First-principles data

We ran r2SCAN on WMo₅Ge₆Si₆ (Amm2) and found that its Mo–neighbour distance averaged over the 10 closest atoms is 2.660 Å.

We ran r2SCAN on NbMo2Al12 (Cm) and found that its Mo–neighbour distance averaged over the 10 closest atoms is 2.735 Å and its Nb–neighbour distance averaged over the 10 closest atoms is 2.710 Å.